DFT results

- Al₁₂Ta₂Ti₃Si₃ in I4/mmm: DFT (PBE) net spin moment 0.00 Bohr magnetons per atom
- TiCr2 in Fd-3m: DFT (r2SCAN) net spin moment 0.00 Bohr magnetons per atom
- SnHgTl₂Te₄ in I4̄2m: DFT (r2SCAN) net spin moment 0.00 Bohr magnetons per atom
- GaMn₂TiN in P4/mmm: DFT (r2SCAN) net spin moment 0.00 Bohr magnetons per atom
- Li₂KAs in Pmmn: hybrid DFT (HSE06) net spin moment 0.00 Bohr magnetons per atom
- Pd₁₄Hf₅ in P4/m: DFT (r2SCAN) net spin moment 0.00 Bohr magnetons per atom
- Y2Rh3Ir2B4 in Fmmm: DFT (r2SCAN) net spin moment 0.00 Bohr magnetons per atom
- chromia (Cr₂O₃) in R3̄c: r²SCAN+U+rVV10 net spin moment 0.00 Bohr magnetons per atom
- PtNdSb in F4̄3m: DFT (PBE) (remark: 4f moments left out) net spin moment 0.00 Bohr magnetons per atom
- CdTl₂F₄ in I4/mmm: hybrid DFT (HSE06) net spin moment 0.00 Bohr magnetons per atom
- barium iodide (BaI₂) in P4/nmm: vdW-DF-cx net spin moment 0.00 Bohr magnetons per atom
- rubidium germanium chloride (RbGeCl₃) in P2₁/m: HSEsol net spin moment 0.00 Bohr magnetons per atom
- PtTe2 in P63/mmc: r²SCAN+rVV10 net spin moment 0.00 Bohr magnetons per atom
- SnZnNCl in Pna2₁: DFT (r2SCAN) net spin moment 0.00 Bohr magnetons per atom
- LiInMo2O8 in C2/c: r²SCANh net spin moment 0.00 Bohr magnetons per atom
- TcKCl₄ in Cm: DFT (r2SCAN) (remark: the magnetic order is undecided) net spin moment 0.00 Bohr magnetons per atom